When a Ta<sub>Cu</sub><sup>0</sup> center (site 2 of 2) in KCu<sub>2</sub>TaSe<sub>4</sub> (Pm, no. 6) (32-atom cell) is calculated with r²SCAN, the theoretical widest gap in the density of states around E<sub>F</sub> is 0.791 eV and the theoretical ε(lowest unoccupied) − ε(highest occupied) is 0.791 eV.
We ran HSE06+D3 on a sheet of Nb2Mo2O11 (R-3m) (1 layer) and found that its mean nearest-neighbour distance is 1.792 Å, its separation of the outermost nuclei along the surface normal is 9.079 Å and its lattice constant a is 5.635 Å.
We ran r²SCAN on a ZrNbMn<sub>2</sub>(110) slab (Fm-3m, no. 225) (8.7 Å film) and found that its mean nearest-neighbour distance is 2.678 Å, its distance between the top and bottom atomic planes of the slab is 8.092 Å and its shortest nearest-neighbor distance is 2.585 Å.
When AgAlSTe (Cc) is calculated with GGA-PBEsol, the volume is 24.9 Å3/atom.
We ran BEEF-vdW on a neutral Ta-on-W antisite (site 3 of 3) in TaW3Mo2N6 (Cm) (36-atom cell) and found that its density of states within about 0.4 eV of the Fermi energy is 0.484 states/eV per atom.
When Pt<sub>5</sub>Al (C2/m, no. 12) is calculated with MEAM (force field), the volume is 14.8 Å3/atom.
We ran r²SCAN on a NaMg<sub>2</sub>InSe<sub>4</sub>(100) slab (I-42m, no. 121) (9.4 Å film) and found that its conduction band minimum below the vacuum level is 3.89 eV.
When an In<sub>Al</sub> center (site 1 of 3) in TiAl<sub>5</sub> (C2/m, no. 12) (1 in 30) is calculated with HSE12s, the density of states within about 0.4 eV of the Fermi energy is 0.484 states/eV per atom.
We ran PET-OMat-S (machine-learned potential) on a Vac<sub>Si</sub><sup>0</sup> center in La<sub>2</sub>CoSi (R3m, no. 160) (28-atom cell, from the pure elements) and found that its defect formation enthalpy ΔH<sub>f</sub> is 2.81 eV.
We ran r²SCAN on Mg substituting for Zn (site 2 of 2) in Cu13Zn3 (P-6m2) (1 in 9) and found that its density of states within about 0.4 eV of the Fermi energy is 0.274 states/eV per atom.
We ran HISS on Ni substituting for Au in Au2Cu3 (P4/m) (1 in 12) and found that its density of states within about 0.4 eV of the Fermi energy is 0.201 states/eV per atom.
When a Sc<sub>Ta</sub> center (site 1 of 2) in Ta<sub>3</sub>NbW<sub>4</sub> (Pmmm, no. 47) (16.7% Sc) is calculated with HSE, the density of states within about 0.4 eV of the Fermi energy is 0.728 states/eV per atom.
We ran r²SCAN on a Sb<sub>Ge</sub> center (10-fold site) in HfTi<sub>3</sub>Ge<sub>2</sub>Si<sub>6</sub> (C2, no. 5) (1 in 6) and found that its density of states within about 0.4 eV of the Fermi energy is 0.314 states/eV per atom.
We ran r²SCAN on a Se<sub>Cl</sub> center in BaVO<sub>3</sub>Cl (Pnma, no. 62) (1 in 8) and found that its substitution energy is 3.47 eV.
When a Sb<sub>S</sub> center (site 1 of 2) in SrGa<sub>2</sub>S<sub>4</sub> (Cccm, no. 66) (1 in 32) is calculated with TASK, the net magnetic moment of the simulation cell (spin only) is 1 Bohr magnetons and the largest local spin magnetic moment μ<sub>spin</sub> is 0.333 Bohr magnetons.
When a neutral I-on-Pd antisite in Cs2PdI2Br4 (I4/mmm) (36-atom cell, from the pure elements) is calculated with r²SCAN, the defect formation enthalpy ΔH<sub>f</sub> is 2.10 eV.